At the level of a mean-field microkinetic model on optB88-vdW//rev-vdW-DF2 (worse than guessing on published processes), thermal ALD of molybdenum on Mo(110) from molybdocene dichloride, then H2O (doses: 10 Pa for 2 s then 100 Pa for 10 s, with 5 s purges) (remark: this model missed its lab check; the precursor already loosens a ligand as it lands; the model has no sink for the precursor's carbon, so any that stays limits growth; saturation is unsure, as dense layers rebuild the surface; no growth of Mo, with solid C favoured; that may be false, as this functional puts deposition too far uphill) shows a net GPC (Mo, 100 °C) of 0.00 atoms/nm², a net GPC (Mo, 200 °C) of 0.00 atoms/nm² and a net GPC (Mo, 300 °C) of 0.00 atoms/nm².

At the level of a mean-field microkinetic model on optB88-vdW//rev-vdW-DF2 (worse than guessing on published processes), thermal ALD of MoSi2 on Si-terminated hexagonal MoSi2(10-11) from MoI4, then Si2H6 (doses: 10 Pa for 2 s then 100 Pa for 10 s, with 5 s purges) (remark: this model missed its lab check; growth from the precursor alone may be false; saturation is unsure, as dense layers rebuild the surface; unlimited, CVD-like growth from an endless supply of gas, with solid MoI2 favoured) shows a net GPC (Mo, 300 °C) of 560 atoms/nm², a net GPC (Si, 300 °C) of 1100 atoms/nm², a net GPC (Mo, 400 °C) of 13000 atoms/nm² and a net GPC (Si, 400 °C) of 25000 atoms/nm².

According to a mean-field microkinetic model on rev-vdW-DF2 (worse than guessing on published processes), thermal ALD of Mo5Si3 on Si-terminated Mo5Si3(110) from Mo((CH3)3CN)2(N(CH3)2)2, then SiHCl3, then H2 (doses: 10 Pa for 2 s then 100 Pa for 10 s then 100 Pa for 10 s, with 5 s purges) (remark: this model missed its lab check; growth from the precursor alone may be false; the model has no sink for the precursor's carbon, so any that stays limits growth; some by-products' volatility is assumed; saturation is unsure, as dense layers rebuild the surface; no growth of Mo5Si3, with solid Si3N4 favoured; that may be false, as this functional puts deposition too far uphill) has a net GPC (Mo, 400 °C) of 0.015 atoms/nm² and a net GPC (Si, 400 °C) of 0.0075 atoms/nm².